DFT results

| crystal | system | functional | remark | result |
|---|---|---|---|---|
| Al(111)/wz-Al<sub>0.67</sub>Sc<sub>0.33</sub>N(0001)/Al(111) heterostructure under short-circuit conditions | 8 cation planes thick, ordered alloy with zigzag chains of the rarer cation, fcc Al strained to fit the film, abrupt single-domain model, with 1/3 H added for each outermost cation at its top interface, polarized toward the top interface, planes counted from the interface that the polarization points away from | r²SCAN+rVV10 | not checked against measurements; an electrode reconstructed | out-of-plane polar cation–anion displacement δ<sub>z</sub> in cation plane 7 0.50 Å; out-of-plane polar cation–anion displacement δ<sub>z</sub> in cation plane 8 0.53 Å |
| Si-O hydrolysis step in acidic wet etching of SiO<sub>2</sub> (modeled by the Si(OH)<sub>2</sub>F-OSiH<sub>3</sub> cluster) with aqueous H<sub>3</sub>O⁺ | 6 additional explicit H₂O, etchant at 1 mol L⁻¹, associative reaction path | PBE0-D3(BJ)/SMD//B3LYP-D4 | this method missed its lab check; probably too high, as the hydronium must stay beside the bond | ΔG‡ at 25 °C (maximum rise in G from the reactants or any prior minimum) 66.2 kJ/mol; per-bond log10 TST rate (rate in s⁻¹) for 1 M etchant at T = 25 °C 1.2 |